Calculated properties

Compound & Space group & Method & Remark & Magnetic moment per atom [μ_B/atom] \\
\hline
monoclinic ordered K0.5Na0.5GaTi2O6 & C2/c & r²SCAN+rVV10 & - & 0.00 \\
monoclinic lithium lutetium chloride Li3LuCl6 & C2 & r²SCAN & - & 0.00 \\
La2TaO5(OH) & P21 & HSE & - & 0.00 \\
trigonal Cs2Cu3O2Br & P-3m1 & r²SCAN+rVV10 & - & 0.00 \\
cubic aluminum titanium selenide AlTi2Se4 & Fd-3m & r²SCAN+rVV10 & - & 0.00 \\
tetragonal molybdenum silicide MoSi & P4/nmm & r²SCAN & - & 0.00 \\
orthorhombic calcium yttrium oxide Ca9Y2O12 & Cmcm & HSE & - & 0.00 \\
rhombohedral PbIn6Hf(BO3)8 & R-3 & r²SCAN & - & 0.00 \\
monoclinic LiGe10MoTe8Se4 & Cm & r²SCAN+rVV10 & - & 0.00 \\
rhombohedral NiTi(PO4)2 & R3 & r²SCAN+U & - & 0.00 \\
FeAu6HgBi4Sb12 & R-3 & r²SCAN & - & 0.00 \\
triclinic copper vanadium oxide CuV2O5 & P-1 & r²SCAN & the magnetic order is undecided & 0.12 \\
orthorhombic Mg-Ir-Sn compound MgIrSn & Fddd & r²SCAN & - & 0.00 \\
cubic scandium titanium carbide Sc6Ti21C26 & Fm-3m & GGA-PBEsol & the magnetic order is undecided & 0.02 \\
monoclinic Ag-Zn-Al compound Ag3Zn2Al & P21/m & r²SCAN & - & 0.00 \\
tetragonal Pt-Cu compound Pt27Cu5 & P4/mmm & r²SCAN & - & 0.00 \\